Formula & Case & Method & Remark & Result \\
\hline
tetragonal CuZr$_{2}$(110) surface & 4.5 Å slab & PET-MAD-S 1.6 (machine-learned potential) & - & γ$_{surf}$ 1.79 J/m² \\
zirconium(I) chloride & neutral antisite chlorine on the zirconium sublattice in a sheet, supercell of 36 atoms & DFT (PBEsol) & doubtful & work function φ 4.39 eV \\